CaIn2S4 (space group #66) was studied in DFT-r2SCAN, where its EFG tensor eigenvalue V_zz for Ca equals -1.32 ×10²¹ V/m², its η_Q(Ca) equals 0.39, its absolute value of eQV_zz/h at the calcium nucleus equals 1.30 MHz, its highest NQR transition frequency for Ca equals 0.274 MHz, its EFG tensor eigenvalue V_zz for In equals -10.9 ×10²¹ V/m² and its η_Q(In) equals 0.66.

Within r2SCAN+rVV10, La6PSe5 (space group #12) is found to have an EFG tensor eigenvalue V_zz for P of 0.10 ×10²¹ V/m² and a η_Q(P) of 0.04.

Within DFT-r2SCAN, CaAg(SeO3)2 (space group C2/c) is found to have an EFG tensor eigenvalue V_zz for Se of -34.5 ×10²¹ V/m² and a η_Q(Se) of 0.09.

ScVRh4Ga2 (space group #123) was studied in DFT-r2SCAN, where its EFG tensor eigenvalue V_zz for Sc equals -0.08 ×10²¹ V/m², its η_Q(Sc) equals 0.00, its absolute value of eQV_zz/h at the scandium nucleus equals 0.418 MHz, its highest NQR transition frequency for Sc equals 0.090 MHz, its EFG tensor eigenvalue V_zz for V equals -6.22 ×10²¹ V/m² and its η_Q(V) equals 0.00.